RbCaBrCl₂ (No. 99) by r2SCAN+rVV10 shifted to the HSE06 gap -> long-wavelength refractive index 1.65, optical permittivity ε_opt 2.72, RI at 589 nm 1.67, double refraction at long wavelengths 0.011, birefringence Δn at 589 nm 0.013, Abbe's number 41
Ti₂Se₃ (No. 167) by DFT (r2SCAN) -> cell volume per atom 20.9 Å³ per atom